Cd5Hg3Se6Te2 (space group No. 160), [1-100] axis strained uniaxially by -0.75%
functional: Stillinger-Weber (force field)
energy relative to the unstrained cell: 0.312 meV/atom
uniaxial stress, positive in tension: -0.437 GPa

Fe2Pt5Ni3 (space group No. 12), [010] axis strained uniaxially by -1%
functional: MACE-MPA-0 (machine-learned potential)
energy relative to the unstrained cell: 0.531 meV/atom
uniaxial stress, positive in tension: -1.238 GPa

LaTaN2O (space group No. 69), ε_biax = -1.5% in the (001) plane
functional: PET-MAD-S 1.6+D3(BJ) (machine-learned potential)
energy relative to the unstrained cell: 7.116 meV/atom
mean in-plane stress, positive in tension: -6.056 GPa

CoB (space group No. 62), shear strain of +1.5% between the [100] and [010] directions
functional: PET-MAD-S 1.6 (machine-learned potential)
energy relative to the unstrained cell: 0.948 meV/atom
shear stress: 2.729 GPa

AuBiTe (space group No. 15), ε_biax = +0.8% in the (001) plane
functional: r2SCAN meta-GGA
energy relative to the unstrained cell: 0.831 meV/atom
mean in-plane stress, positive in tension: 0.550 GPa

SnGeS3, sheet, +3% biaxial strain in its plane
functional: r2SCAN meta-GGA
energy relative to the unstrained cell: 6.010 meV/atom
mean in-plane stress, positive in tension: 0.942 N/m

Pd2CuIn (space group No. 123), ε_biax = -1% in the (110) plane
functional: PET-OMat-S (machine-learned potential)
energy relative to the unstrained cell: 2.059 meV/atom
mean in-plane stress, positive in tension: -2.100 GPa

Hg3Be5S7Se (space group No. 156), ε_biax = +0.8% in the (10-10) plane
functional: DFT (PBEsol)
energy relative to the unstrained cell: 1.060 meV/atom
mean in-plane stress, positive in tension: 1.215 GPa

Ca6SnSiO2 (space group No. 123), ε_biax = -1.2% in the (110) plane
functional: PBEsol+D3
energy relative to the unstrained cell: 2.928 meV/atom
mean in-plane stress, positive in tension: -1.991 GPa

powellite (CaMoO4), ε_biax = +2% in the (001) plane, all other strains zero
functional: DFT-LDA
energy relative to the unstrained cell: 7.048 meV/atom
mean in-plane stress, positive in tension: 4.347 GPa

Na2CaHfTe4 (space group No. 10), ε_biax = +1% in the (010) plane
functional: r2SCAN+D3(BJ)-ATM
energy relative to the unstrained cell: 1.252 meV/atom
mean in-plane stress, positive in tension: 0.662 GPa

Ni2In3 (space group No. 164), [11-20] axis strained uniaxially by -0.75%
functional: SevenNet-0 (machine-learned potential)
energy relative to the unstrained cell: 0.171 meV/atom
uniaxial stress, positive in tension: -0.386 GPa